r2SCAN+SOC predicts that the point defect Pb$_{Al}$ (site 2 of 2) in ordered LaIn$_{0.2}$Al$_{0.8}$ (space group P4/mmm) (1 of 16 replaced) (remark: doubtful: it includes the strain energy of another functional's geometry) has a substitution energy of -0.54 eV.
r²SCAN gives the (110) facet of GaNb (space group I4$_{1}$/amd) (film thickness 7.7 Å) a nearest-neighbor distance averaged over all atoms of 2.536 Å, a z$_{max}$ − z$_{min}$ of the slab's atomic positions of 6.561 Å and a minimum atomic pair distance r$_{min}$ of 2.421 Å.
mBEEF predicts that the point defect V$_{Te}$[0] (site 4 of 5) in InSb$_{3}$SeTe$_{5}$ (space group R3m) (40-site supercell) has a near-Fermi-level density of states (DOS, window half-width ≈ 0.4 eV) of 0.202 states/eV per atom.
HSE06 gives the (0001) facet of Ir$_{3}$Sc$_{4}$ (space group R$\bar{3}$m) (film thickness 7.3 Å) (remark: doubtful: it includes the strain energy of another functional's geometry) a γ$_{surf}$ of 1.14 J m-2.